When Cs2LiGe3As [R3m, rhombohedral] is calculated with derived from HSE06, and from the study of doping limits (r²SCAN, against HSE06's band edges), the separation of the n-type and p-type Fermi-level pinning energies is 0.93 eV. When HgSc2HfS6 [I41/amd, tetragonal] is calculated with derived from HSE06, and from the study of doping limits (r²SCAN, against HSE06's band edges), the separation of the n-type and p-type Fermi-level pinning energies is 0.35 eV. When ordered MgIn0.5Al1.5Te2Se2 [P2, monoclinic] is calculated with derived from HSE06, and from the study of doping limits (r²SCAN+rVV10, against HSE06's band edges), the separation of the n-type and p-type Fermi-level pinning energies is 0.83 eV. When NaLi3TiTeSe3 [Pnma, orthorhombic] is calculated with derived from HSE06, and from the study of doping limits (r²SCAN+rVV10, against HSE06's band edges), the separation of the n-type and p-type Fermi-level pinning energies is 0.87 eV. When La3SbS6 [P63, hexagonal] is calculated with derived from HSE06, and from the study of doping limits (r²SCAN, against HSE06's band edges), the separation of the n-type and p-type Fermi-level pinning energies is 1.18 eV. When Li4CdGe2TeS6 [Cc, monoclinic] is calculated with derived from HSE06, and from the study of doping limits (r²SCAN+rVV10, against HSE06's band edges), the separation of the n-type and p-type Fermi-level pinning energies is 0.62 eV. When Mg3MoN4 [Pmn21, orthorhombic] is calculated with derived from HSE06, and from the study of doping limits (r²SCAN, against HSE06's band edges), the separation of the n-type and p-type Fermi-level pinning energies is 3.09 eV. When γ-In2Se3 [P61] is calculated with derived from HSE06, and from the study of doping limits (r²SCAN+rVV10, against HSE06's band edges), the separation of the n-type and p-type Fermi-level pinning energies is 1.69 eV. When LiMgBeSi2B11 [Cmc21] is calculated with derived from HSE06, and from the study of doping limits (r²SCAN, against HSE06's band edges), the separation of the n-type and p-type Fermi-level pinning energies is 0.08 eV. We ran derived from HSE06, and from the study of doping limits (r²SCAN+rVV10, against HSE06's band edges) on Cu2ZnSnTeSe3 [Cm, monoclinic] and found that its separation of the n-type and p-type Fermi-level pinning energies is 0.41 eV. We ran derived from HSE06, and from the study of doping limits (r²SCAN+rVV10, against HSE06's band edges) on TbMgAlTe4 [Pnma, orthorhombic] and found that its separation of the n-type and p-type Fermi-level pinning energies is 0.66 eV. When Li4CdGe2TeSe6 [C2, monoclinic] is calculated with derived from HSE06, and from the study of doping limits (r²SCAN, against HSE06's band edges), the separation of the n-type and p-type Fermi-level pinning energies is 0.68 eV. When RbGaGe4Se10 [P-1] is calculated with derived from HSE06, and from the study of doping limits (r²SCAN+rVV10, against HSE06's band edges), the separation of the n-type and p-type Fermi-level pinning energies is 1.15 eV. When MgSiSeS2 [Cmc21, orthorhombic] is calculated with derived from HSE06, and from the study of doping limits (r²SCAN+rVV10, against HSE06's band edges), the separation of the n-type and p-type Fermi-level pinning energies is 2.29 eV. We ran derived from HSE06, and from the study of doping limits (r²SCAN, against HSE06's band edges) on Li2Mg3Ge2Se8 [Pc, monoclinic] and found that its separation of the n-type and p-type Fermi-level pinning energies is 0.49 eV. We ran derived from HSE06, and from the study of doping limits (r²SCAN, against HSE06's band edges) on Mg2AlGe2P5 [P21] and found that its separation of the n-type and p-type Fermi-level pinning energies is 0.63 eV. We ran derived from HSE06, and from the study of doping limits (r²SCAN+rVV10, against HSE06's band edges) on MgIn2Te4 [I-4] and found that its separation of the n-type and p-type Fermi-level pinning energies is 0.78 eV. When Na2Cu2MgSi2Se6 [C2, monoclinic] is calculated with derived from HSE06, and from the study of doping limits (r²SCAN+rVV10, against HSE06's band edges), the separation of the n-type and p-type Fermi-level pinning energies is 0.57 eV. When Zn3Al6SiP4Se8 [I-42m] is calculated with derived from HSE06, and from the study of doping limits (r²SCAN, against HSE06's band edges), the separation of the n-type and p-type Fermi-level pinning energies is 0.90 eV. When HgBeS2 [I-42d, tetragonal] is calculated with derived from HSE06, and from the study of doping limits (r²SCAN, against HSE06's band edges), the separation of the n-type and p-type Fermi-level pinning energies is 1.94 eV. We ran derived from HSE06, and from the study of doping limits (r²SCAN+rVV10, against HSE06's band edges) on Sr2SnSe3 [C2/m] and found that its separation of the n-type and p-type Fermi-level pinning energies is 0.92 eV. We ran derived from HSE06, and from the study of doping limits (r²SCAN+rVV10, against HSE06's band edges) on ordered AgIn0.5Ga0.5Se2 [I-4, tetragonal] and found that its separation of the n-type and p-type Fermi-level pinning energies is 1.07 eV. We ran derived from HSE06, and from the study of doping limits (r²SCAN, against HSE06's band edges) on RhTaO4 [P2/c, monoclinic] and found that its separation of the n-type and p-type Fermi-level pinning energies is 0.89 eV. We ran derived from HSE06, and from the study of doping limits (r²SCAN+rVV10, against HSE06's band edges) on Zn3GaAl5Se10S2 [C2, monoclinic] and found that its separation of the n-type and p-type Fermi-level pinning energies is 0.43 eV. We ran derived from HSE06, and from the study of doping limits (r²SCAN, against HSE06's band edges) on CaMg7Si8As16 [P1, triclinic] and found that its separation of the n-type and p-type Fermi-level pinning energies is 0.96 eV. When HfZr2N4 [Cmcm] is calculated with derived from HSE06, and from the study of doping limits (r²SCAN, against HSE06's band edges), the separation of the n-type and p-type Fermi-level pinning energies is 1.56 eV. We ran derived from HSE06, and from the study of doping limits (r²SCAN, against HSE06's band edges) on Mg3Ga10Ge3P16 [P-43n] and found that its separation of the n-type and p-type Fermi-level pinning energies is 0.66 eV. When ZnAl2GeP4 [I-4, tetragonal] is calculated with derived from HSE06, and from the study of doping limits (r²SCAN, against HSE06's band edges), the separation of the n-type and p-type Fermi-level pinning energies is 1.02 eV. We ran derived from HSE06, and from the study of doping limits (r²SCAN, against HSE06's band edges) on NaMgSiTeSe2 [C2/m, monoclinic] and found that its separation of the n-type and p-type Fermi-level pinning energies is 0.91 eV. When CaEr2S4 [Pnma, orthorhombic] is calculated with derived from HSE06, and from the study of doping limits (r²SCAN, against HSE06's band edges), the separation of the n-type and p-type Fermi-level pinning energies is 2.07 eV. When ordered MgIn0.2Al1.8Te4 [I-4, tetragonal] is calculated with derived from HSE06, and from the study of doping limits (r²SCAN+rVV10, against HSE06's band edges), the separation of the n-type and p-type Fermi-level pinning energies is 0.92 eV. We ran derived from HSE06, and from the study of doping limits (r²SCAN, against HSE06's band edges) on AgZn2AlTeS3 [Pmn21, orthorhombic] and found that its separation of the n-type and p-type Fermi-level pinning energies is 0.92 eV.